Simulation summary

| compound | symmetry | case | theory | remark | result |
|---|---|---|---|---|---|
| InSb3Te6 | R3m | - | HSE06+D3 | - | mean atomic volume 29.9 Å³/atom |
| BaRu2Sb2 | I4/mmm | - | r2SCAN | - | G-modulus 36 GPa; elastic modulus 90 GPa |
| Ni3In7 | Im-3m | - | r2SCAN | - | magnetic moment per atom 0.00 μB per atom |
| RbScS2 | P63/mmc | - | HSE06 | - | theoretical direct band gap 3.73 eV; theoretical band gap with SOC 2.81 eV |
| lithium manganese oxide Li2Mn3O7 | No. 2 | - | r2SCAN (on a learned potential's structures, which DFT didn't relax again where its forces were small, with any size correction from that potential's own relaxations) | here with no correction for the supercell's size | activation energy for oxygen migration by the vacancy mechanism along the most favourable path 1.96 eV |
| SrRu2Sb2 | I4/mmm | - | r2SCAN+rVV10 | - | mean atomic volume 22.4 Å³/atom |
| Nb5V2 intermetallic | No. 139 | (112) surface | PBEsol | - | surface energy per unit area 2.50 J/m2 |
| Sc6IrAg5 intermetallic | No. 65 | - | r2SCAN | - | G-modulus 34 GPa; elastic modulus 91 GPa |